Simulation summary

r2SCAN+rVV10 predicts that the reaction PH2C(CH3)3(g) → PHC(CH3)3* + H* (dissociative adsorption; PHC(CH3)3 goes to the Ga atom and H to the As atom) at two bonded surface atoms (bare Ga and bare As) on clean GaAs(110) (1.35 nm² cell) has a Bader charge of the reacting As atom at the transition state of -0.59 e, a Bader charge of the reacting Ga atom at the transition state of 0.74 e, a Bader charge of the reacting P atom at the transition state of 0.68 e and a Bader charge of the reacting H atom at the transition state of -0.01 e.
HISS predicts that near-interfacial O_i defect in an a-HfO$_{2}$/a-InGa$_{3}$Zn$_{2}$O$_{8}$ stack (1.0 Å into the amorphous InGa3Zn2O8 from interface 2, bonded to 1 Hf + 1 In + 2 O at charge +2, bonded to 2 Hf + 1 In at charge -2, Fermi level at the VBM of amorphous InGa3Zn2O8, against O2 molecules) (remark: one site in one model; not checked against measurements) has a formation energy (charge +1) of -1.01 eV and a formation energy (charge 0) of 0.41 eV.
PBE0-D3(BJ)/SMD//B3LYP-D4 gives the aqueous cleavage of the B-N bond of B(NH$_{2}$)$_{2}$-NHB(NH$_{2}$)$_{2}$ (a cluster model of boron nitride) by water (associative reaction in pure water with 3 more waters included explicitly) (remark: this method missed its lab check) a Gibbs energy barrier at 25 °C (largest rise from the reactants or any minimum reached first) of 90.4 kJ/mol and a log10 of the Eyring rate per bond in s⁻¹ (25 °C, in pure water) of -3.0.
r2SCAN with semicore states predicts that an O atom (bonded to 1 In and 3 Zn at 1.97 to 2.10 Å) in amorphous In-Ga-Zn oxide (In:Ga:Zn = 2:1:3) (defect-free, quenched sample 7) (remark: such values missed their lab check; a learned potential made the glass) has a quadrupole coupling C_Q of ¹⁷O of -2.90 MHz.
hybrid DFT (HSE06) gives Al on Zr's site next to N on O's site in HfZrO4 (Pc) (polar orthorhombic phase, Hf and Zr in alternate (001) planes, charge +1, spin 1/2, on the O site with 1 Hf and 2 Zr at a mean 2.11 Å, about C1 symmetry, nucleus: O with 1 Al at 1.92 Å and 2 Hf at 2.06 to 2.13 Å, 2.68 Å from the atom with the most spin) a net p spin on the atom (in its PAW sphere) of 0.013 electrons.
DFT (r2SCAN) gives the recoil ejection of Br from the surface of initially bare Cu(110), then modified (added Br: 11.2 per nm²) (kick along the outward normal to the Br atom, which has 4 Br-Cu bonds to the surface and lies 2.79 Å below the highest atom, 0.72 nm² cell at 0 K) a mean length of its Br-Cu bonds to the surface (before the kick) of 2.61 Å, a Bader charge of the kicked Br (before the kick) of -0.47 e and a mean Bader charge of the Cu bonded to it (before the kick) of 0.41 e.
r2SCAN+rVV10 predicts that indium-doped HfO$_{2}$ in the polar Pca2_1 phase, In on 6.25% of cation sites with compensating V_O on 1.56% of O sites (biaxially strained (-2%) (001) film, single Hf$_{30}$In$_{2}$O$_{63}$ SQS, coherent polarization reversal by exchange of the polar and nonpolar spacer layers) (remark: not checked against measurements) has a switching barrier of 70.1 meV per formula unit, an energy of the reversed state relative to the start, with the dopants left in place of 12.8 meV per formula unit and a spontaneous polarization (half the charge switched along c) of 55.6 μC/cm².
r2SCAN+rVV10 predicts that a single In adatom at a close-packed step of fcc Co(100) (remark: this method missed its lab check on barriers) has a hopping barrier along the step's foot of 0.170 eV.
PBE0-D3(BJ)/SMD//B3LYP-D4 predicts that the aqueous Si(OSiH$_{3}$)(OH)$_{2}$-OSiH$_{3}$ + H$_{3}$PO$_{4}$ reaction (Si–O cleavage, SiO$_{2}$ cluster model) (4 additional explicit H₂O, etchant at 1 mol L⁻¹, associative reaction path) (remark: this method missed its lab check) has a Gibbs energy barrier at 25 °C (largest rise from the reactants or any minimum reached first) of 67.8 kJ/mol and a log10 of the Eyring rate per bond in s⁻¹ (25 °C, 1 mol/L of etchant) of 0.9.
rev-vdW-DF2//r2SCAN+rVV10 gives the reaction C3H7* → H* + C3H6(g) (β-hydride elimination; the group's β H atom goes to the Si atom that bore the alkyl) at the two atoms of one dimer (Si-C3H7 and Si-H) on otherwise H-covered Si(001)-2×1 (2.36 nm² cell) (remark: not checked against measurements) a reaction energy (to the separated products) of 1.48 eV, a reaction energy (to the adsorbed products, before desorption) of 1.29 eV and a desorption energy of the gaseous product of 0.19 eV.
DD-PBE0 + transition-state theory with r2SCAN prefactors predicts that an O vacancy in amorphous In-Sb oxide (In:Sb = 5:1) (mean over sites) (remark: a learned potential made the glass; not checked against measurements) has a log10 of the lowest-barrier hop's rate per second (charge +2, the vacancy moves, at 100 °C) of 5.6, a log10 of the lowest-barrier hop's rate per second (charge +2, the vacancy moves, at 250 °C) of 7.7 and a log10 of the lowest-barrier hop's rate per second (charge +2, the vacancy moves, at 400 °C) of 8.9.
r2SCAN+rVV10 gives K/Ta co-substituted Sr$_{4}$Ti$_{3}$O$_{10}$ (Ruddlesden-Popper phase, 2 K replacing Sr and 2 Ta replacing Ti in 2 f.u.) (minimum-energy configuration among those examined, symmetry C2, at zero applied stress) (remark: not checked against measurements; the Ruddlesden-Popper cell can't hold tilts that may lower it) a mean bond length of K of 2.752 Å, a shortest bond of K of 2.551 Å, an effective coordination number of K of 8.7, a largest displacement of K from its ideal site of 0.13 Å, a mean bond length of Sr of 2.719 Å and a shortest bond of Sr of 2.543 Å.
r2SCAN+rVV10 gives one triplet O2 molecule in amorphous phase of Ta$_{2}$O$_{5}$ (energetically preferred site in one glass model, centered 2.51 Å from the nearest atom of the unperturbed network, closest approach O–O at 2.62 Å, guest at rest) (remark: a learned potential made the glass; the search can miss sites where the gas takes an electron or reacts) a Bader charge of the molecule of -0.04 e, a share of the free molecule's spin that stays on it of 0.97, a bond length in the molecule of 1.224 Å, a largest displacement of an atom of the glass of 0.12 Å and a strain energy of the glass of 0.08 eV.
PBE0-D3(BJ)/SMD//B3LYP-D4 predicts that Si–Si bond cleavage in the SiGe cluster model SiF$_{3}$-Si(SiH$_{3}$)$_{2}$GeH$_{3}$ by HF$_{2}$⁻ in aqueous solution (3 additional explicit H₂O, etchant at 1 mol L⁻¹, associative reaction path) (remark: this method missed its lab check; no saddle was found, so a constrained structure stands in for it) has a Gibbs energy of the first transition state relative to the separated reactants (Si-F forms, 25 °C) of 31.7 kJ/mol.
HSE06-D3(BJ)//r2SCAN+rVV10 gives the ligand transfer F* + BCl3 → Cl* + BFCl2, which hands Cl to a top Hf atom (originally bonded to 6 F; already with 2 Cl in place of as many F) on HfF$_{4}$ surface with (100) orientation (surface area of 1.52 nm² per cell) (remark: not checked against measurements) an adsorption energy before reaction (negative if bound) of -0.34 eV.
DFT (PBEsol) gives Nb_2 on unpassivated Ge(100) p(2×2) (buckled-dimer reconstruction) (most stable configuration found, no reaction with the surface) (remark: the same calculation in r2SCAN+rVV10 missed its lab check; may include a change of the surface itself; rests on an intact structure that is metastable against reacting with the surface; the program warned about an electronic state) a binding energy per atom against free atoms (positive if bound) of 6.36 eV.
ωB97M-V/SMD//B3LYP-D4 predicts that the aqueous cleavage of the Si-Cl bond of Si(SiH3)3-Cl (a cluster model of silicon after a halogen's etch) by water (4 further explicit waters, in pure water, associative path) (remark: this method missed its lab check; the change with temperature is unreliable) has a Gibbs energy barrier at 80 °C (largest rise from the reactants or any minimum reached first) of 37.4 kJ/mol, a log10 of the Eyring rate per bond in s⁻¹ (80 °C, in pure water) of 7.3, a Gibbs energy barrier at 160 °C (largest rise from the reactants or any minimum reached first) of 51.2 kJ/mol and a log10 of the Eyring rate per bond in s⁻¹ (160 °C, in pure water) of 6.8.
r2SCAN+rVV10 predicts that an O vacancy close to an interface in the HfO$_{2}$:La/SiO$_{2}$/Si(001) stack (1.0 Å into the amorphous HfO2 from interface 2, the first interface of SiO2 with HfO2, total charge 0, reaction: the O vacancy + H2 → 2 H on its cations) (remark: one path at one site in one model; not checked against measurements) has an energy of the initial state relative to the neutral site alone and H2 in the gas of 0.05 eV, an energy of the transition state relative to the neutral site alone and H2 in the gas of 0.48 eV and an energy of the final state relative to the neutral site alone and H2 in the gas of -0.60 eV.
DD-r2SCAN predicts that a Si–Zr defect pair (Si$_\text{Y}$–Zr$_\text{Y}$) in cubic Y$_{2}$O$_{3}$ (Ia$\bar{3}$) (most stable geometry for each charge state) (remark: the pair may not be bound; not checked against measurements) has a lowest principal value of the elastic dipole (positive if it expands the crystal) (charge +2, Fermi level at the valence band top) of -21.4 eV, a middle principal value of the elastic dipole (positive if it expands the crystal) (charge +2, Fermi level at the valence band top) of -19.8 eV and a highest principal value of the elastic dipole (positive if it expands the crystal) (charge +2, Fermi level at the valence band top) of -14.5 eV.
HSE06 on r2SCAN geometries predicts that one excess Co atom in hydrogenated a-SiCN at 21 at.% H (most stable site in each amorphous cell, cell-averaged) (remark: not checked against measurements; the glass is a bond-switching model; the guest binds to a flaw of the glass in some cells; inside a band) has a transition level above valence band (+3/+2) of -0.17 eV.
DFT (r2SCAN) predicts that polar orthorhombic (Pca21) ZrO2 with Mg on 3.12% of the cation sites and Mo on 3.12% of the cation sites (stress-free, one quasi-random Zr30MgMoO64 cell, uniform polarization reversal with oxygen crossing the cation planes, through Pbcm) (remark: not checked against measurements) has a switching barrier of 138.2 meV per formula unit, an energy of the reversed state relative to the start, with the dopants left in place of -1.9 meV per formula unit and a spontaneous polarization (half the charge switched along c) of 70.8 μC/cm².
DFT (r2SCAN) gives a Sn–H defect pair (Sn$_\text{Ga}$–H$_\text{i}$) in monoclinic Ga$_{2}$O$_{3}$ (q = 0, 6-fold coordinated Ga site, host Ga–O bond lengths 1.94–2.07 Å) a Bader charge of O (mean over 2 atoms 3.5 Å from the defect's centre) of -1.30 e, a Bader charge of Ga (mean over 2 atoms 3.9 Å from the defect's centre) of 2.00 e and a Bader charge of Ga (one atom 4.2 Å from the defect's centre) of 1.99 e.
G0W0@ωB97X-D3(BJ)//ωB97X-D3(BJ) gives gaseous MoCl2(OMe) (name: dichloro(methoxo)molybdenum) (remark: not checked against measurements) a binding energy of occupied level 19 (counted from the highest, with levels of like energy grouped) of 22.9 eV, a binding energy of occupied level 20 (counted from the highest, with levels of like energy grouped) of 24.4 eV and a binding energy of occupied level 21 (counted from the highest, with levels of like energy grouped) of 31.2 eV.
PBEsol ΔSCF on HSE06 geometries predicts that an O atom (bonded to 2 Si at 1.66 Å with an angle of 162°; 3.0 Å from the defect's centre; 2.7 Å into the amorphous SiO2 from the SiO2/HfO2 interface nearest the channel's lower face) at a Si dangling bond (backed by two Ge and one Si) with added OH (charge 0; 0.3 Å into the amorphous SiO2 from the Si0.75Ge0.25/SiO2 interface at the channel's lower face) in a stack of HfO$_{2}$/SiO$_{2}$ on strained Si$_{0.75}$Ge$_{0.25}$(001) lattice-matched in plane to Si (remark: atoms' shifts narrowly missed their lab check; one small model of the interface; the alloy is an ordered stand-in) has a core-level O 1s binding-energy shift (relative to the same atom without the defect) of -0.17 eV, an initial-state part of the O 1s shift (relative to the same atom without the defect) of -0.20 eV and a final-state (screening) part of the O 1s shift (relative to the same atom without the defect) of 0.03 eV.